First-principles data

At the scalar-relativistic r2SCAN level, an isolated pair of neutral Br and Cd atoms (lowest electronic state found, spin-unrestricted) shows a net number of unpaired spins (1.6 Å apart) of 1, a net number of unpaired spins (1.8 Å apart) of 1, a net number of unpaired spins (2 Å apart) of 1, a net number of unpaired spins (2.2 Å apart) of 1 and a net number of unpaired spins (2.4 Å apart) of 1.
At the transition-state theory on HSE06-D3(BJ)//r2SCAN+rVV10 with a ωB97M-V cluster correction level, the reaction H* + H* → H2(g) (recombinative desorption) at the two atoms of one dimer (Si-H and Si-H) on Si0.25Ge0.75(001) 2×1, H-covered, strained to Si, −3.0% (in-plane supercell area 2.36 nm²) (remark: r2SCAN+rVV10 missed its lab check on barriers; one random arrangement of the alloy) shows a log10 of the rate constant of crossing the barrier in s⁻¹ (300 °C) of -11.2, a log10 of the rate constant of crossing the barrier in s⁻¹ (400 °C) of -7.5 and a log10 of the rate constant of crossing the barrier in s⁻¹ (500 °C) of -4.8.
According to r2SCAN+rVV10, one Xe atom in porous OSG (SiCOH) with CH3/Si = 2/3 (Si27C18O45H54 cell) (one amorphous cell, at the diffusion path's bottleneck, nearest atom 2.52 Å from its center in the gas-free matrix, minimum penetrant–matrix distance Xe–H 3.04 Å) (remark: the glass is a bond-switching model; the top is approximate, as no saddle converged) has a length of the hop over the barrier of 5.2 Å, a largest net move of an atom of the glass in the hop over the barrier of 0.4 Å, a barrier of that single hop from its shallower side (at coarser settings) of 0.09 eV and a barrier of that single hop from its deeper side (at coarser settings) of 0.12 eV.
At the r2SCAN+rVV10//rev-vdW-DF2 level, MoO2Cl2 on Si-terminated tetragonal MoSi2(112) with 7.3 preadsorbed O atoms per nm² (slab cell with a surface area of 1.24 nm²) (remark: the same calculation in rev-vdW-DF2 missed its lab check on clean surfaces; the surface itself rearranges; an adsorbed state may be short-lived; it may split as it lands; the layer has a lower arrangement that the search missed; may include a further rebuilding of the surface) shows an adsorption energy (negative if bound) of -4.03 eV.
At the r2SCAN + transition-state theory with r2SCAN vibrations level, substitutional Al on the Nb sublattice paired with a single Nb vacancy in niobium trialuminide (Al3Nb) (I4/mmm) (TiAl3 prototype, Pearson symbol tI8) (remark: this method missed its lab check on diffusion in compounds) shows a log10 of the defect's own diffusion coefficient in cm²/s at 300 °C (in the basal plane) of -42.9.
According to ωB97X-D3(BJ), gaseous Sn(iPr)(NMe2)⁺ (doublet, cation of: (dimethylamido)(isopropyl)tin) has a Sn-C distance (center to ligand) of 2.415 Å, a Sn-N distance of 1.969 Å and a C-Sn-N angle of 104 degrees.
According to LAK on r2SCAN geometries, an O atom (of a hydroxyl; neighbours Zn at 2.06 Å (which has 4 O), In at 2.28 Å (6 O), In at 2.29 Å (6 O); H at 0.972 Å; 0.97 Å from the defect) at interstitial H (charge +1; as a hydroxyl; nearest metals Zn at 2.5 Å, In at 2.6 Å, In at 2.6 Å, Zn at 2.6 Å and Zn at 2.9 Å) in amorphous In-Zn mixed oxide with a molar In-to-Zn ratio of 1:1 (remark: such values missed their lab check; a learned potential made the glass; includes a lasting rearrangement of the glass) has a quadrupole coupling C_Q of ¹⁷O of -6.00 MHz and a field-gradient asymmetry η of 0.26.
At the ωB97M-V//ωB97X-D3(BJ) level, the gas-phase dissociative ionization e⁻ + PH2(OiPr) → PH(OiPr) + H⁺ + 2 e⁻ (remark: not checked against measurements) shows a thermochemical threshold energy at 0 K of 16.73 eV.
At the PBEsol + a wind-force scattering model level, the jump of one solute Cr atom into a neighboring Ru vacancy in Ru (P63/mmc) (2.64 Å jump with fractional vector 0.33, 0.67, 0.5) (remark: the same calculation in r2SCAN missed its lab check; rough, as the atom's moment jumps along the path; the functionals differ widely; its sign is often wrong in transition metals) shows an electron-wind coefficient K, the wind's effective charge times the resistivity (negative if pushed along the electron flow) (current along the jump) of 135 μΩ cm.
At the CCSD(T)//PBE0-D3(BJ) level, the gas-phase reaction Al(acac)Cl2 → Al(CH3)Cl2 + CH3C(O)CHCO (acac: acetylacetonate) (remark: not checked against measurements) shows a reaction enthalpy at 298 K of 361.6 kJ/mol.
At the rev-vdW-DF2 level, SiCl3CH3 on the Si-terminated (111) surface of NiSi2 (remark: this method missed its lab check) shows an adsorption energy (negative if bound) of -0.41 eV and a formation energy (against CH4(g), SiH4(g), HCl(g) and H2(g)) of -2.79 eV.
According to dielectric-dependent range-separated hybrid r2SCAN, W on S's site in free-standing monolayer WS2 (2H) under 2% biaxial compression has a most stable charge with Fermi level in mid gap of 0.00 e, a highest stable charge of 1 e and a lowest stable charge of -1 e.
According to PBEsol on rescaled r2SCAN geometries, a free-standing 1.86 nm thick (100) film of Au (Fm-3m) (9 atomic layers, 300 K, current along [001]) (remark: not checked against measurements) has a ballistic conductance per width of 19.5 G₀/nm, a ballistic conductance per cross-sectional area of 0.821 ×10¹⁵ S/m², a ratio to the bulk's ballistic conductance per area of 0.929 and a ratio to the bulk's conductivity (at the same constant relaxation time) of 0.891.
According to optB88-vdW//rev-vdW-DF2, Ti(C2H5)CpCl2 adsorbed on Al-terminated Al3Ti(110) (remark: the same calculation in rev-vdW-DF2 missed its lab check; a bond is so stretched that an adsorbate may be little more than its pieces) has a formation energy (against Ti(s), CH4(g), HCl(g) and H2(g)) of 2.36 eV.
At the r2SCAN-D4/SMD//B3LYP-D4 level, the reaction of SiF3–OSi(OSiH3)3 (model compound for SiO2) with HF and the H3O⁺ ion that cleaves the Si–O linkage in water (associative reaction path, 1 M etchant as a preformed complex, 3 added explicit waters) (remark: this method missed its lab check) shows a Gibbs energy of the fourth transition state relative to the separated reactants (Si-O breaks, 25 °C) of 49.9 kJ/mol and a Gibbs energy of the product complex relative to the separated reactants (25 °C) of 35.1 kJ/mol.
According to r2SCAN-D4//ωB97X-D3(BJ), the gas-phase dissociation Ga(SMe)3 → Ga(SMe)2 + SMe (remark: not checked against measurements) has a bond dissociation energy at 0 K of 3.23 eV.
At the RPBE//rev-vdW-DF2 level, RhI2_ad → RhI_ad + I_ad on RhSi(011) (MnP-type, Si-terminated, axes b < a < c) (remark: this method puts whole depositions too far uphill) shows a reaction energy (each species adsorbed separately) of 0.26 eV.
According to HSE06, Fe on Ti's site in rutile TiO2 (P42/mnm) (charge +1, spin 3/2, about C2v symmetry, nucleus: O with 1 Fe at 1.85 Å and 2 Ti at 1.98 to 2.07 Å, 1.85 Å from the atom with the most spin, mean of 4 alike) (remark: this charge is never the stable one; the ground state is unsure) has a net p spin on the atom (in its PAW sphere) of 0.019 electrons.
At the r2SCAN level, an O atom (bonded to 1 In and 2 Ga; 3.51 Å from the defect) at an O vacancy holding one H (charge +1; as H on metal; the missing O was bonded to 3 In; nearest metals In at 1.9 Å, In at 2.1 Å, In at 2.1 Å, Zn at 3.2 Å and Zn at 3.4 Å) in InGaZnO4 (amorphous, low density, 4.75 g/cm³) (remark: not checked against measurements; a learned potential made the glass; without the cell's charged background, about 0.2 eV higher per unit of positive charge; with the core hole its sign may differ) shows an initial-state O 1s binding-energy shift (relative to its element's mean in the defect-free film) of -0.09 eV and an initial-state O 1s binding-energy shift (relative to the same atom without the defect) of -0.04 eV.
According to r2SCAN+rVV10, a surface Al atom (bonded to 3 O, and to F of the adsorbate; 0.2 Å above the adsorbate-free surface's top heavy atom) beside reacted SiMe3F (split into C2H6FSi (on Al and O) and CH3 (on Al)) on bare α-Al2O3(0001) (coverage 0.73 per nm²) (remark: other products may be lower) has a shortest bond length Al-O of 1.70 Å, a longest bond length Al-O of 1.72 Å and a bond length Al-F (to the adsorbate) of 1.84 Å.
At the r2SCAN+rVV10 level, a 3-atom ruthenium nucleus on the clean TiN(100) surface (adsorbed without reacting with the surface) (remark: this method missed its lab check) shows an energy of the heaped or upright form less the flat-lying form of 0.80 eV.
According to ωB97M-V//ωB97X-D3(BJ), the gas-phase dissociation MgMe2⁻ → MgMe + CH3⁻ (remark: not checked against measurements; the ion is at best metastable) has a dissociation energy at 0 K of 2.71 eV.
At the r2SCAN+rVV10 level, a freestanding (110)-oriented ZrO2 thin film 8 cation layers thick, cut from the ferroelectric orthorhombic Pca2_1 phase (polar c axis, 1 O replaced with F (2 F per O) on each face of a 37 Å² surface cell) (remark: not checked against measurements) shows a mean cation Bader charge in cation layer 1 (counted from the surface, mean of both faces) of 2.68 e, a mean cation Bader charge in cation layer 2 (counted from the surface, mean of both faces) of 2.68 e, a mean cation Bader charge in cation layer 3 (counted from the surface, mean of both faces) of 2.68 e and a mean cation Bader charge in cation layer 4 (counted from the surface, mean of both faces) of 2.68 e.
At the ωB97M-V/SMD//B3LYP-D4 with no outer waters level, [Zr(C2H4NO2)(OH)4]⁻ dissolved in water (distorted octahedral, singlet, ligand bound by 1 amine N and 1 carboxyl O; ligand, in any protonation state: glycinate) shows a HOMO energy of -9.940 eV, a LUMO energy (may be a diffuse state) of 0.760 eV, a continuum solvation energy of -327.3 kJ/mol and a dipole moment (about the center of mass) of 9.74 D.
According to PBEsol, a La-for-Ge substitution in zinc-blende GeSi (off-center lanthanum in the -1 charge state, interstitial-like with an adjacent vacancy, ordered host model) (remark: from a small supercell, whose images affect the defect strongly; rough, as an atom is too loosely held to be harmonic) has a stretching force constant between La and Si (the 2 nearest Si among the neighbors of La and of its starting site) of 6.0 eV/Å², a stretching force constant between La and Ge (the nearest Ge among the neighbors of La and of its starting site) of 3.7 eV/Å², a stretching force constant between La and Si (the 3rd nearest Si among the neighbors of La and of its starting site) of 3.5 eV/Å² and a stretching force constant between La and Si (the 4th nearest Si among the neighbors of La and of its starting site) of 3.1 eV/Å².
At the r2SCAN level, the Al-F pair (Al_Ga–F_O) in β-gallia (C2/m) (charge +1, on the Ga site with 6 O at 1.94 to 2.07 Å and the O site with 3 Ga at 1.84 to 1.94 Å, atom: Al with 5 O at 1.85 to 1.98 Å and 1 F at 2.02 Å, part of the defect) shows a Bader charge of Al (ground state) of 2.53 e.
At the r2SCAN-D4//ωB97X-D3(BJ) level, gas-phase dissociative attachment (e + Co(SiH3)(CO)4 → SiH3 + Co(CO)4⁻) (remark: not checked against measurements; the double hybrid and the other functionals disagree) shows a thermochemical threshold energy at 0 K of -0.55 eV.
At the HSE06 level, an interstitial N atom in monoclinic hafnium dioxide (charge +2, spin 1/2, about C1 symmetry, nucleus: Hf with 7 O at 2.06 to 2.27 Å and 1 N at 2.40 Å, 2.4 Å from the atom with the most spin) (remark: the isotropic part lacks core polarization) shows an isotropic ¹⁷⁷Hf hyperfine coupling a of -8.18 MHz and an axial ¹⁷⁷Hf hyperfine coupling b (A∥ = a + 2b) of -0.67 MHz.
According to r2SCAN ΔSCF on r2SCAN+rVV10 geometries, an O atom (in C6H14O3V; bonded to V; accepting an H bond from O) of the adsorbed product of the step O-H* + VO(OiPr)3 → O-VO(OiPr)2* + iPrOH on SiO2(101) (α-cristobalite, single SiOH: 4.9 nm⁻²) (surface concentration Γ = 0.61 nm⁻²) (remark: not checked against measurements; the product may have lower forms) has a core-level O 1s binding-energy shift (relative to O bonded to V in gaseous VO(OiPr)3) of 0.46 eV, an initial-state part of the O 1s shift (relative to O bonded to V in gaseous VO(OiPr)3) of 1.06 eV and a final-state (screening) part of the O 1s shift (relative to O bonded to V in gaseous VO(OiPr)3) of -0.60 eV.
At the rev-vdW-DF2 level, As in place of one Al atom in the top plane of the Al/Ru-terminated RuAl(110) surface (remark: this method missed its lab check on pure metals) shows a substitution energy (As taken from gaseous AsH3 minus 3/2 H2, Al returned to solid Al) of -1.09 eV and a segregation energy (from the like site 4.2 Å deep, negative if this site is favored) of -0.88 eV.
At the r2SCAN+rVV10 level, near-interface Si dangling bond (back bonds: 2 N, 1 O) in Si2N2O on Si(001) (3.5 Å into the amorphous Si2N2O from interface 1, total charge 0, reaction: Si• + HF → Si-F + H) (remark: one path at one site in one model; the released atom ends up bonded, not free; an end point may not be fully relaxed; not checked against measurements) shows an energy of the initial state relative to the neutral dangling bond alone and HF in the gas of -0.29 eV, an energy of the transition state relative to the neutral dangling bond alone and HF in the gas of 0.62 eV, an energy of the final state relative to the neutral dangling bond alone and HF in the gas of -0.90 eV and a reaction energy from separated reactants to separated products of -0.83 eV.
At the r2SCAN+rVV10 level, polar orthorhombic (Pca21) ZrO2 with Gd on 6.25% of the cation sites and compensating vacancies on 1.56% of the O sites (clamped to the polar phase's (001) plane at -2% biaxial strain, in its own lowest orientation, one quasi-random Zr30Gd2O63 cell) shows a volume per cation site of 34.21 Å³ and a mean in-plane stress (positive if tensile) of -1.9 GPa.